gaseous ZnMe(OSiH3), name: methyl(siloxo)zinc / ωB97M-V//ωB97X-D3(BJ) / energy change on structural relaxation of the cation after vertical ionization: -0.46 eV
gaseous MoMe(CO)2, name: dicarbonyl(methyl)molybdenum / ωB97M-V//ωB97X-D3(BJ) / energy change on structural relaxation of the cation after vertical ionization: -0.40 eV
gaseous PH2(OH), name: hydroxyphosphine / ωB97M-V//ωB97X-D3(BJ) / energy change on structural relaxation of the cation after vertical ionization: -0.80 eV
gaseous Mo(C4H6)(CO), name: (butadiene)(carbonyl)molybdenum / ωB97M-V//ωB97X-D3(BJ) (remark: a ground state's spin is unsure) / energy change on structural relaxation of the cation after vertical ionization: -0.31 eV / energy change on structural relaxation of the anion after vertical electron attachment: -0.04 eV
gaseous GeFBr3, name: tribromofluorogermane / ωB97M-V//ωB97X-D3(BJ) / energy change on structural relaxation of the cation after vertical ionization: -0.60 eV / energy change on structural relaxation of the anion after vertical electron attachment: -1.19 eV
gaseous 4-ClC6H4NH2, name: 4-chloroaniline / ωB97M-V//ωB97X-D3(BJ) / energy change on structural relaxation of the cation after vertical ionization: -0.36 eV
gaseous BHEt, name: ethylhydridoboron / ωB97M-V//ωB97X-D3(BJ) / energy change on structural relaxation of the cation after vertical ionization: -1.06 eV
gaseous pyrazole / ωB97M-V//ωB97X-D3(BJ) / energy change on structural relaxation of the cation after vertical ionization: -0.26 eV
gaseous TaF5(OMe2), name: (dimethyl ether)pentafluorotantalum / ωB97M-V//ωB97X-D3(BJ) / ΔE for relaxation of the cation from the neutral geometry to a weakly bound fragment complex: -1.24 eV
gaseous Ga(CF3)2, name: bis(trifluoromethyl)gallium / ωB97M-V//ωB97X-D3(BJ) / energy change on structural relaxation of the cation after vertical ionization: -1.20 eV / energy change on structural relaxation of the anion after vertical electron attachment: -0.62 eV
gaseous SiMe3Br, name: bromotrimethylsilane / ωB97M-V//ωB97X-D3(BJ) / energy change on structural relaxation of the cation after vertical ionization: -0.36 eV
gaseous HfI3, name: hafnium triiodide / ωB97M-V//ωB97X-D3(BJ) / energy change on structural relaxation of the cation after vertical ionization: -0.09 eV